Simulation summary

r2SCAN meta-GGA gives TbPrCe2N4 (P2/m, No. 10) a net magnetic moment excluding the Pr and Tb 4f moments of 0.00 μB per formula unit.